Measurements on Al3Ti (tI8, I4/mmm) find a bulk modulus of 105.6 GPa (polycrystal, average of single-crystal constants). Al₃Ti (space group #139) was studied in r2SCAN meta-GGA, where its pressure coefficient of the highest-frequency mode equals 5.1 cm-1/GPa, its mode Grüneisen parameter γ of the highest optical phonon equals 1.54, its min. Grüneisen γ (modes ≥ 50 cm-1) equals 1.28 and its bulk modulus (K) equals 115 GPa.
Bi8Se7 (space group P-3m1) was studied in r2SCAN+rVV10 (remark: may be too low, without LO-TO splitting), where its frequency of the highest phonon mode equals 172 cm^-1.
Electrons in VO(PO4) (space group P4/n) was studied in HSE06 + spin-orbit coupling, where its Seebeck coefficient S at T = 900 K and doping concentration 1e+18 cm⁻³ equals -823 μV K⁻¹, its Seebeck coefficient S at T = 900 K and doping concentration 1e+19 cm⁻³ equals -624 μV K⁻¹, its Seebeck coefficient S at T = 900 K and doping concentration 1e+20 cm⁻³ equals -426 μV K⁻¹ and its Seebeck coefficient S at T = 900 K and doping concentration 1e+21 cm⁻³ equals -230 μV K⁻¹.
BiGdO₄ (space group #14) was studied in r2SCAN meta-GGA, where its Gd-projected ⟨ω_ph⟩ equals 129 cm^-1, its Bi-projected ⟨ω_ph⟩ equals 156 cm^-1 and its O-projected ⟨ω_ph⟩ equals 397 cm^-1.